Relaxed structures from a DFT study of Si on Al's site near the interface of Al2O3 on Si(001)

They can include metastable forms and reference structures, such as a clean host or a free molecule. Learned potentials proposed many of the starting structures, and made any amorphous part.

A periodic cell (Al53H4O93Si105, charge +1), relaxed in r2SCAN:
255
Lattice="10.8885 0 0 0 10.8885 0 0.0498 0.3116 31.9149" pbc="T T T"
O 1.418 4.234 0.038
O 9.327 1.453 0.139
O 3.911 7.055 0.136
Si 8.178 2.563 0.536
Si 0.207 5.288 0.504
Si 5.951 10.4 0.484
Si 10.547 0.473 0.596
Si 5.033 5.935 0.596
Si 2.492 3.155 0.697
Si 7.672 8.733 0.657
Si 2.909 8.162 0.834
Si 6.696 1.352 1.85
Si 9.456 4.165 1.79
Si 9.475 9.652 1.841
Si 1.308 1.533 1.915
Si 1.292 6.875 1.917
Si 6.722 6.98 1.886
Si 4.031 4.306 1.99
Si 4.223 9.665 1.978
Si 2.733 0.14 3.204
Si 5.393 2.814 3.201
Si 8.129 5.564 3.155
Si 10.831 8.279 3.209
Si 8.146 0.133 3.279
Si 10.795 2.863 3.276
Si 2.648 5.596 3.364
Si 5.458 8.283 3.39
Si 6.784 4.191 4.548
Si 4.035 1.504 4.615
Si 9.488 1.488 4.649
Si 9.468 6.923 4.581
Si 1.343 9.65 4.553
Si 1.289 4.202 4.658
Si 4.042 6.941 4.687
Si 6.825 9.655 4.688
Si 5.416 0.143 5.985
Si 10.884 0.116 5.951
Si 2.674 2.841 5.992
Si 8.126 2.864 5.976
Si 5.432 5.543 5.959
Si 10.834 5.587 5.985
Si 2.678 8.317 5.988
Si 8.163 8.272 6.013
Si 4.063 4.203 7.325
Si 9.492 4.214 7.349
Si 1.331 6.942 7.347
Si 6.781 6.904 7.348
Si 9.541 9.65 7.336
Si 4.053 9.658 7.348
Si 1.332 1.465 7.353
Si 6.781 1.5 7.354
Si 2.696 0.113 8.718
Si 8.172 0.124 8.691
Si 10.854 2.836 8.704
Si 5.416 2.865 8.702
Si 2.716 5.569 8.687
Si 8.149 5.567 8.721
Si 5.42 8.282 8.7
Si 10.881 8.307 8.714
Si 4.067 1.485 10.043
Si 1.347 4.204 10.04
Si 6.813 9.641 10.046
Si 9.511 1.475 10.1
Si 6.793 4.202 10.077
Si 4.077 6.911 10.079
Si 9.514 6.956 10.059
Si 1.341 9.646 10.104
Si 5.472 0.152 11.375
Si 2.695 2.822 11.395
Si 10.883 5.59 11.383
Si 2.708 8.264 11.435
Si 8.162 8.295 11.448
Si 10.867 0.112 11.488
Si 8.126 2.829 11.455
Si 5.486 5.584 11.453
Si 4.117 4.145 12.704
Si 9.497 4.26 12.725
Si 4.136 9.656 12.682
Si 1.361 1.489 12.822
Si 1.333 6.903 12.803
Si 6.789 1.448 12.854
Si 6.86 6.937 12.867
Si 9.477 9.648 12.868
Si 2.784 5.49 14.022
Si 10.808 2.915 14.076
Si 5.485 8.394 14.114
Si 2.812 10.956 14.076
Si 5.409 2.829 14.177
Si 8.233 5.544 14.246
Si 10.833 8.247 14.195
Si 8.115 11.001 14.3
Si 4.111 6.945 15.275
Si 1.415 4.162 15.385
Si 1.397 9.643 15.398
Si 9.473 1.625 15.543
Si 6.786 4.163 15.549
Si 4.075 1.429 15.569
Si 9.561 6.905 15.72
Si 6.732 9.633 15.741
Si 0.438 0.583 16.451
Si 2.151 2.253 16.586
Si 2.643 8.111 16.641
Si 5.641 5.864 16.659
Si 0.499 5.778 16.781
Si 7.929 2.706 17.046
Si 5.573 0.39 17.109
Si 7.927 8.047 17.067
O 1.552 6.989 17.231
O 6.812 6.835 17.37
O 6.943 1.357 17.53
H 4.817 5.331 17.763
O 3.588 8.707 17.801
H 0.142 0.304 17.887
O 0.43 5.001 18.231
O 2.244 2.327 18.258
O 8.463 8.714 18.443
O 8.262 3.324 18.484
O 5.203 0.33 18.77
Al 1.129 3.615 19.239
Al 1.644 0.843 19.298
O 1.561 10.016 19.306
Al 7.028 0.873 19.406
O 2.579 4.678 19.536
Al 3.758 8.283 19.46
O 8.796 0.592 19.593
O 5.464 7.648 19.581
O 0.375 2.056 19.683
Al 1.221 6.044 19.716
O 5.522 4.689 19.822
O 7.985 5.625 19.849
Al 6.325 6.19 19.931
Al 8.668 9.629 19.95
O 2.297 7.468 20.037
Al 7.609 3.791 20.131
O 10.744 7.193 20.087
O 6.602 2.271 20.338
Al 0.902 8.767 20.358
O 6.934 10.184 20.413
Al 4.454 11.068 20.445
Al 3.973 4.424 20.528
O 2.906 1.023 20.56
Al 9.844 1.61 20.586
O 0.401 4.668 20.608
Al 9.17 6.645 20.687
O 4.314 9.375 20.757
O 10.209 9.602 20.804
Al 6.063 8.678 20.999
O 8.141 8.114 21.113
O 9.107 3.148 21.157
O 4.178 3.045 21.611
O 6.169 6.648 21.729
O 5.213 0.735 21.969
O 10.643 0.909 21.995
O 6.967 4.064 22.036
O 3.462 5.477 21.981
Al 2.9 1.895 22.094
Al 5.883 2.501 22.061
Al 10.486 4.439 22.131
O 1.412 9.214 22.134
O 9.146 5.704 22.23
O 1.584 3.093 22.399
Al 10.662 10.024 22.511
Al 4.719 6.452 22.693
O 6.3 9.128 22.769
O 7.402 1.671 22.903
Al 8.363 3.118 22.934
Al 8.267 8.474 22.904
Al 6.721 10.929 22.86
Al 2.239 4.632 22.969
O 0.775 5.578 23.084
Al 7.294 5.595 23.06
O 4.056 7.932 23.243
O 10.054 8.324 23.243
O 8.462 10.268 23.196
O 2.166 0.968 23.426
Al 0.476 1.791 23.389
O 10.12 3.136 23.445
Al 2.498 8.714 23.378
O 5.566 5.583 23.935
Al 0.069 6.974 23.948
O 5.325 2.727 23.952
O 7.736 7.166 23.973
O 7.994 4.345 24.267
Al 5.057 9.171 24.25
O 10.818 10.903 24.269
O 3.064 4.124 24.448
O 5.83 10.824 24.502
O 1.545 7.8 24.577
O 3.292 9.764 24.62
Al 4.852 4.225 24.678
Al 9.159 10.667 24.807
Al 2.249 0.304 25.105
Al 5.16 1.416 25.084
O 10.298 6.125 25.355
O 0.975 2.156 25.536
O 3.485 1.524 25.643
Al 8.922 5.004 25.562
Al 7.424 7.697 25.642
O 5.724 8.245 25.631
O 8.335 9.345 25.66
Al 2.481 3.122 25.875
O 8.922 1.212 26.005
Al 2.033 8.329 26.229
O 7.812 6.079 26.435
O 6.03 2.061 26.507
Al 10.368 2.268 26.547
O 4.694 4.404 26.459
O 1.587 10.104 26.497
O 9.979 3.989 26.584
O 1.988 4.863 26.639
Al 0.346 5.628 26.848
O 3.524 7.429 26.789
Al 3.575 5.7 27.083
Al 7.555 1.514 27.171
O 0.815 7.402 27.156
Al 5.232 8.112 27.404
Al 8.205 9.642 27.42
O 7.283 8.201 27.636
O 3.026 2.927 27.668
Al 4.966 2.941 27.675
O 9.909 9.651 27.725
Al 0.64 10.555 27.974
O 10.823 1.397 28.076
O 7.19 10.926 28.052
Al 7.663 6.52 28.17
O 5.696 6.531 28.265
O 4.826 9.489 28.311
O 7.973 2.621 28.382
Al 10.611 8.09 28.36
O 0.488 5.151 28.589
O 9.426 6.87 28.62
Al 1.982 4.252 28.69
O 4.677 1.462 28.772
O 3.422 5.284 28.848
Al 2.941 1.681 28.956
O 5.819 3.864 28.99
O 2.112 11.088 29.029
Al 5.586 10.811 29.073
O 8.006 5.137 29.307
O 0.72 9.14 29.291
Si 7.441 3.616 29.511
Al 5.074 5.439 29.492
O 1.721 2.795 29.694
Al 9.911 5.267 29.664
Al 10.919 2.16 29.785
O 9.908 3.513 30.013
Al 1.476 10.188 30.416
O 5.749 10.876 30.797
O 0.308 0.627 30.897
O 7.391 3.191 31.058
O 5.556 5.626 31.097
O 10.438 6.154 31.081
H 8.089 8.647 31.171
H 3.344 2.815 31.521
O 2.297 9.467 31.658

A periodic cell (Al53H4O93Si105, net moment 1 μB), relaxed in r2SCAN:
255
Lattice="10.8885 0 0 0 10.8885 0 0.0498 0.3116 31.9149" pbc="T T T"
O 4.05 7.066 0.049
Si 8.34 2.572 0.464
Si 0.25 5.295 0.514
Si 5.995 10.427 0.488
Si 5.117 5.916 0.558
Si 7.724 8.769 0.623
Si 10.651 0.438 0.682
Si 2.555 3.203 0.67
Si 3.063 8.233 0.675
Si 6.843 1.363 1.782
Si 9.548 4.152 1.814
Si 1.386 6.967 1.784
Si 6.803 6.986 1.842
Si 1.403 1.56 1.915
Si 9.481 9.698 1.865
Si 4.082 4.346 1.981
Si 4.299 9.673 1.979
Si 5.49 2.84 3.13
Si 8.205 5.584 3.13
Si 0.022 8.309 3.147
Si 2.822 0.164 3.192
Si 8.193 0.16 3.299
Si 10.875 2.858 3.282
Si 2.692 5.67 3.305
Si 5.533 8.281 3.369
Si 6.849 4.216 4.518
Si 9.555 6.949 4.546
Si 1.405 9.679 4.523
Si 4.136 1.534 4.583
Si 1.359 4.252 4.629
Si 9.553 1.505 4.656
Si 4.098 6.964 4.667
Si 6.873 9.671 4.691
Si 0.058 0.13 5.942
Si 2.758 2.877 5.949
Si 5.487 5.561 5.931
Si 5.469 0.167 5.982
Si 8.185 2.891 5.961
Si 10.896 5.617 5.97
Si 2.735 8.346 5.965
Si 8.239 8.288 5.986
Si 1.402 1.501 7.314
Si 6.842 1.523 7.339
Si 4.126 4.226 7.307
Si 9.55 4.243 7.33
Si 6.844 6.926 7.315
Si 1.391 6.97 7.328
Si 4.099 9.688 7.333
Si 9.6 9.669 7.322
Si 2.746 0.146 8.699
Si 8.23 0.146 8.675
Si 0.024 2.858 8.676
Si 5.471 2.885 8.688
Si 2.773 5.593 8.666
Si 8.201 5.594 8.701
Si 0.049 8.327 8.701
Si 5.475 8.304 8.671
Si 4.115 1.511 10.031
Si 1.399 4.23 10.02
Si 9.562 6.981 10.045
Si 6.862 9.667 10.027
Si 9.565 1.501 10.084
Si 6.844 4.23 10.062
Si 4.13 6.937 10.06
Si 1.39 9.678 10.089
Si 5.517 0.176 11.357
Si 2.74 2.85 11.38
Si 8.174 2.855 11.434
Si 0.041 5.612 11.363
Si 5.531 5.611 11.436
Si 2.757 8.292 11.414
Si 8.205 8.32 11.431
Si 0.023 0.138 11.473
Si 4.158 4.175 12.692
Si 9.538 4.288 12.707
Si 4.18 9.684 12.67
Si 1.402 1.518 12.806
Si 6.83 1.478 12.834
Si 1.378 6.931 12.779
Si 6.901 6.963 12.851
Si 9.516 9.677 12.851
Si 2.82 5.519 14.009
Si 10.842 2.94 14.06
Si 5.525 8.418 14.103
Si 2.853 10.986 14.062
Si 5.448 2.857 14.166
Si 8.271 5.569 14.231
Si 10.873 8.271 14.172
Si 8.149 0.144 14.281
Si 4.147 6.97 15.268
Si 1.441 4.193 15.369
Si 1.435 9.669 15.376
Si 9.499 1.655 15.531
Si 6.824 4.192 15.542
Si 4.1 1.467 15.563
Si 9.593 6.938 15.699
Si 6.765 9.674 15.725
Si 0.467 0.606 16.422
Si 2.163 2.286 16.571
Si 2.671 8.134 16.628
Si 5.682 5.899 16.654
Si 0.519 5.804 16.767
Si 7.953 2.728 17.047
Si 7.964 8.092 17.045
Si 5.591 0.423 17.099
O 1.574 7.014 17.195
O 6.841 6.895 17.328
O 6.964 1.38 17.526
H 4.881 5.358 17.77
O 3.595 8.72 17.809
H 0.168 0.328 17.859
O 2.202 2.359 18.242
O 0.435 5.037 18.221
O 8.501 8.748 18.423
O 8.28 3.342 18.488
O 5.202 0.367 18.751
Al 1.084 3.627 19.246
Al 1.619 0.855 19.279
O 1.515 10.028 19.307
Al 7.027 0.89 19.409
Al 3.737 8.277 19.466
O 8.79 0.612 19.615
O 2.526 4.675 19.592
O 5.44 7.627 19.619
O 0.356 2.058 19.699
Al 1.179 6.052 19.744
O 5.457 4.692 19.843
O 7.941 5.619 19.874
Al 8.655 9.642 19.947
Al 6.28 6.168 20.024
O 2.263 7.476 20.029
Al 7.626 3.782 20.145
O 10.706 7.209 20.106
O 6.588 2.289 20.337
Al 4.444 0.209 20.428
Al 0.87 8.781 20.371
O 6.918 10.18 20.363
O 2.899 1.054 20.516
Al 9.841 1.608 20.634
Al 3.929 4.427 20.572
O 0.313 4.68 20.593
Al 9.137 6.638 20.71
O 4.29 9.403 20.726
O 10.18 9.628 20.826
Al 6.031 8.717 20.989
O 8.093 8.111 21.106
O 9.08 3.142 21.175
O 4.145 3.04 21.643
O 6.129 6.615 21.794
O 5.222 0.734 21.952
O 3.43 5.496 22.008
O 10.622 0.938 22.058
Al 2.828 1.902 22.067
Al 5.861 2.5 22.073
O 6.939 4.057 22.07
Al 10.452 4.436 22.148
O 1.389 9.214 22.137
O 9.104 5.7 22.249
O 1.537 3.107 22.4
Al 10.655 10.043 22.532
Al 4.671 6.468 22.755
O 6.227 9.136 22.764
O 7.377 1.669 22.925
Al 8.228 8.451 22.9
Al 6.679 10.931 22.909
Al 8.337 3.12 22.976
Al 2.197 4.64 22.976
O 0.742 5.599 23.073
Al 7.238 5.582 23.095
O 10.012 8.31 23.207
O 3.996 7.96 23.282
O 8.366 10.224 23.266
O 2.198 0.896 23.358
Al 2.444 8.768 23.426
Al 0.442 1.817 23.518
O 10.08 3.178 23.464
Al 10.924 6.988 23.947
O 5.312 2.733 23.988
O 5.503 5.583 24.005
O 7.677 7.155 23.975
O 7.955 4.352 24.32
Al 4.997 9.178 24.288
O 10.76 10.832 24.264
O 3.022 4.118 24.431
O 5.76 10.827 24.527
O 1.484 7.832 24.594
Al 4.777 4.211 24.716
O 3.221 9.759 24.744
Al 9.135 10.532 24.851
Al 2.161 0.443 25.106
Al 5.092 1.423 25.098
O 1.055 2.059 25.318
O 10.267 6.155 25.363
Al 8.881 5.073 25.585
Al 7.404 7.693 25.648
O 3.47 1.578 25.742
O 5.711 8.278 25.667
O 8.512 9.108 25.725
Al 2.326 3.168 25.856
O 8.608 0.709 26.192
Al 2.002 8.429 26.218
O 1.439 10.206 26.446
O 4.523 4.343 26.513
O 1.874 4.924 26.511
O 7.736 6.109 26.457
O 5.9 2.04 26.577
O 9.864 4.221 26.82
O 3.473 7.422 26.806
Al 0.32 5.733 26.892
Al 3.396 5.684 27.082
Al 7.366 1.379 27.18
O 0.783 7.51 27.194
Al 5.183 8.107 27.428
Al 8.226 9.74 27.406
Al 4.71 2.851 27.666
O 7.256 8.285 27.714
O 2.737 2.91 27.762
Al 0.411 10.827 27.758
Al 9.715 2.957 27.978
O 9.93 9.694 27.973
O 7.948 2.681 28.246
Al 7.611 6.589 28.175
O 7.068 10.904 28.218
O 10.587 1.478 28.343
O 5.681 6.536 28.302
O 4.693 9.446 28.358
Al 10.627 8.102 28.508
O 9.409 6.845 28.589
O 0.572 5.233 28.668
O 4.442 1.377 28.777
O 3.363 5.232 28.875
O 1.802 10.925 28.931
Al 2.702 1.525 28.955
O 5.713 3.773 28.972
Al 1.927 4.178 28.977
Al 5.456 10.759 29.128
O 7.939 5.122 29.261
Si 7.294 3.646 29.463
Al 5.019 5.424 29.475
O 9.955 3.521 29.645
Al 9.891 5.381 29.618
O 1.636 2.649 29.906
O 0.568 8.569 29.887
Al 10.838 2.033 30.191
Al 1.403 9.929 30.392
O 5.701 10.931 30.827
O 7.537 3.112 30.944
O 0.391 0.407 31.029
O 5.588 5.518 31.068
H 8.178 8.694 31.146
O 10.298 6.019 31.152
O 2.684 9.586 31.432
H 3.442 2.917 31.498
O 9.732 1.959 31.765
O 1.513 4.571 31.864

A periodic cell (Al53H4O93Si105, net moment 1 μB), relaxed in r2SCAN:
255
Lattice="10.8885 0 0 0 10.8885 0 0.0498 0.3116 31.9149" pbc="T T T"
O 9.315 1.453 0.146
O 1.408 4.227 0.061
O 3.897 7.055 0.147
Si 8.169 2.568 0.539
Si 0.2 5.287 0.518
Si 5.944 10.406 0.489
Si 10.54 0.479 0.601
Si 5.02 5.933 0.602
Si 2.481 3.148 0.719
Si 7.661 8.732 0.669
Si 2.896 8.164 0.845
Si 9.445 4.165 1.802
Si 9.468 9.654 1.849
Si 6.688 1.355 1.858
Si 1.294 1.53 1.936
Si 1.282 6.874 1.933
Si 6.709 6.978 1.897
Si 4.022 4.305 2.003
Si 4.215 9.665 1.986
Si 2.721 0.134 3.221
Si 5.382 2.809 3.216
Si 8.116 5.561 3.17
Si 10.818 8.276 3.223
Si 8.137 0.131 3.29
Si 10.78 2.862 3.294
Si 2.638 5.592 3.379
Si 5.444 8.281 3.402
Si 4.025 1.497 4.632
Si 6.773 4.184 4.565
Si 9.456 6.918 4.598
Si 1.332 9.643 4.571
Si 9.476 1.484 4.667
Si 1.279 4.197 4.676
Si 4.031 6.936 4.704
Si 6.815 9.65 4.701
Si 5.405 0.135 6.003
Si 10.872 0.109 5.968
Si 2.661 2.832 6.01
Si 8.112 2.857 5.995
Si 5.419 5.536 5.975
Si 10.822 5.581 6.004
Si 2.666 8.309 6.008
Si 8.15 8.265 6.03
Si 4.051 4.193 7.343
Si 1.321 1.456 7.374
Si 6.769 1.49 7.375
Si 9.48 4.204 7.369
Si 1.319 6.933 7.369
Si 6.769 6.893 7.367
Si 4.042 9.648 7.369
Si 9.529 9.641 7.354
Si 2.683 0.101 8.738
Si 8.16 0.113 8.711
Si 10.842 2.823 8.723
Si 5.402 2.853 8.72
Si 2.702 5.555 8.705
Si 8.136 5.556 8.74
Si 5.408 8.267 8.718
Si 10.869 8.298 8.733
Si 4.053 1.473 10.062
Si 9.502 1.461 10.124
Si 1.335 4.19 10.06
Si 6.784 4.185 10.097
Si 4.063 6.895 10.099
Si 9.499 6.947 10.077
Si 1.328 9.634 10.127
Si 6.804 9.623 10.062
Si 5.462 0.136 11.378
Si 2.673 2.802 11.407
Si 10.87 5.58 11.391
Si 2.69 8.244 11.449
Si 8.112 2.809 11.472
Si 5.475 5.568 11.464
Si 8.152 8.283 11.463
Si 10.86 10.99 11.51
Si 4.1 4.125 12.706
Si 9.492 4.243 12.732
Si 4.121 9.646 12.684
Si 1.31 6.889 12.822
Si 6.778 1.414 12.867
Si 1.351 1.477 12.853
Si 6.853 6.919 12.877
Si 9.467 9.633 12.891
Si 2.755 5.462 14.01
Si 10.8 2.902 14.081
Si 5.478 8.383 14.096
Si 2.8 10.935 14.078
Si 5.38 2.781 14.159
Si 8.225 5.532 14.236
Si 10.824 8.233 14.214
Si 8.106 10.987 14.323
Si 4.058 6.965 15.234
Si 1.411 4.133 15.399
Si 1.389 9.635 15.417
Si 6.787 4.107 15.492
Si 4.063 1.394 15.579
Si 9.46 1.626 15.559
Si 9.556 6.868 15.734
Si 6.705 9.607 15.75
Si 0.422 0.575 16.468
Si 5.595 5.809 16.507
Si 2.145 2.226 16.588
Si 2.63 8.106 16.659
Si 0.51 5.758 16.789
Si 7.902 2.697 17.042
Si 5.57 0.368 17.115
Si 7.927 8.03 17.059
O 1.551 6.978 17.261
O 6.783 6.73 17.425
O 6.931 1.344 17.538
H 4.818 5.313 17.673
O 3.604 8.675 17.81
H 0.094 0.257 17.887
O 0.453 4.986 18.243
O 2.297 2.323 18.261
O 8.188 3.368 18.464
O 8.4 8.672 18.472
O 5.217 0.287 18.779
Al 1.216 3.618 19.235
Al 6.419 6.204 19.198
Al 1.686 0.848 19.308
O 1.578 10.022 19.296
Al 7.016 0.871 19.418
O 2.665 4.716 19.49
Al 3.79 8.265 19.476
O 8.789 0.601 19.586
O 5.482 7.611 19.562
O 0.408 2.069 19.664
O 5.647 4.726 19.72
O 8.011 5.695 19.75
Al 1.25 6.057 19.693
O 2.308 7.48 20.041
Al 8.653 9.646 19.969
Al 7.516 3.866 20.117
O 10.754 7.194 20.069
O 6.596 2.276 20.337
Al 0.915 8.773 20.347
Al 9.847 1.655 20.546
Al 4.082 4.492 20.48
O 6.924 10.19 20.469
Al 4.496 11 20.469
O 2.956 0.994 20.563
O 0.511 4.665 20.621
Al 9.149 6.693 20.647
O 4.356 9.311 20.798
O 10.221 9.609 20.78
O 9.104 3.195 21.112
O 8.16 8.156 21.131
Al 6.132 8.519 21.055
O 4.229 3.088 21.548
O 6.193 6.75 21.82
O 5.188 0.756 21.997
O 10.643 0.928 21.955
O 6.958 4.097 22.007
O 3.508 5.502 21.954
Al 2.998 1.894 22.081
Al 5.897 2.518 22.051
Al 10.481 4.49 22.086
O 1.422 9.235 22.126
O 9.148 5.737 22.17
O 1.66 3.081 22.375
Al 10.667 10.046 22.488
Al 4.737 6.49 22.704
O 6.338 9.148 22.812
Al 6.739 10.941 22.836
O 7.412 1.699 22.885
Al 8.377 3.156 22.889
Al 2.26 4.65 22.912
Al 8.281 8.501 22.928
Al 7.271 5.656 23.008
O 0.791 5.599 23.064
O 10.073 8.351 23.239
O 8.498 10.303 23.186
Al 0.519 1.825 23.305
O 4.056 7.956 23.283
O 2.198 0.979 23.407
O 10.154 3.165 23.386
Al 2.508 8.752 23.381
O 5.315 2.746 23.933
Al 0.091 6.997 23.932
O 5.57 5.604 23.956
O 7.791 7.176 23.997
O 8.018 4.383 24.217
Al 5.076 9.194 24.257
O 10.852 10.935 24.251
O 3.059 4.16 24.429
O 5.848 10.85 24.505
O 1.552 7.829 24.574
O 3.292 9.79 24.646
Al 4.845 4.246 24.661
Al 9.191 10.696 24.795
Al 2.233 0.343 25.096
Al 5.167 1.438 25.071
O 10.316 6.148 25.341
Al 8.93 5.034 25.525
O 3.495 1.553 25.637
O 1 2.169 25.551
Al 7.445 7.716 25.645
O 5.746 8.27 25.642
O 8.358 9.375 25.653
Al 2.495 3.148 25.858
O 8.941 1.234 26.003
Al 2.048 8.363 26.218
O 4.69 4.419 26.45
O 7.832 6.091 26.439
O 6.042 2.088 26.496
Al 10.386 2.291 26.537
O 1.586 10.133 26.504
O 9.983 4.01 26.559
O 1.994 4.882 26.637
Al 0.35 5.649 26.835
O 3.536 7.453 26.789
Al 3.578 5.723 27.067
Al 7.567 1.538 27.159
O 0.83 7.423 27.152
Al 5.246 8.13 27.403
Al 8.218 9.669 27.41
O 7.311 8.221 27.636
O 3.036 2.946 27.664
Al 4.971 2.961 27.661
O 9.917 9.673 27.734
Al 0.646 10.578 27.977
O 7.199 10.95 28.044
O 10.831 1.421 28.078
Al 7.682 6.537 28.169
O 5.717 6.554 28.271
O 4.844 9.501 28.323
O 7.98 2.637 28.383
Al 10.623 8.11 28.355
O 0.491 5.16 28.579
O 9.443 6.886 28.63
Al 1.992 4.269 28.669
O 4.687 1.479 28.765
O 3.429 5.308 28.835
Al 2.951 1.701 28.95
O 5.825 3.883 28.983
O 2.119 11.11 29.041
Al 5.6 10.831 29.072
O 8.016 5.152 29.311
O 0.73 9.158 29.294
Si 7.444 3.633 29.508
Al 5.079 5.458 29.484
O 1.734 2.82 29.69
Al 9.923 5.28 29.665
Al 0.046 2.18 29.783
O 9.919 3.527 30.023
Al 1.48 10.205 30.423
O 5.754 10.892 30.8
O 0.313 0.646 30.904
O 7.392 3.203 31.056
O 5.54 5.63 31.098
O 10.445 6.157 31.09
H 8.078 8.643 31.184
H 3.326 2.801 31.543
O 2.284 9.469 31.669
